When an N atom (bonded to 5 Ti at 2.07 to 2.18 Å; 2.7 Å from the defect's centre; in the electrode's outer plane) at Ti on Hf's site (2.6 Å into the amorphous HfO2 from the electrode's outer plane) in a stack of a-HfO2 between two TiN(001) contacts (5.2 extra O/nm²) is calculated with r2SCAN ΔSCF (remark: atoms' shifts narrowly missed their lab check; one small model of the interface; the stack has a lower, rebuilt form), the core-level N 1s binding energy (from the Fermi level, calibrated to one measured line) is 396.49 eV and the core-level N 1s binding-energy shift (relative to the mean line inside the electrode without the defect) is -0.80 eV. We ran RPBE ΔSCF on r2SCAN+rVV10 geometries on an N atom (bonded to H, C and N) of intact adsorbed benzotriazole on pristine RuAl (110) facet (at a coverage of 1.00/nm²) (remark: its lab check passed, but had no case like this) and found that its core-level N 1s binding energy (from the Fermi level, calibrated to one measured line) is 400.14 eV.